formula; space group; functional; result; experimental value
KCrO2; R-3m; r²SCAN+U; "density 4.26 g/cm³; energy above competing phases -68 meV/atom"; -
Al3O3N; No. 166; r²SCAN; "density 3.74 g/cm³; energy above competing phases 57 meV/atom; cohesive energy 6.21 eV/atom"; Al3O3N (cubic, Fd-3m): density = 3.78 g/cm³ (calculated from lattice parameter)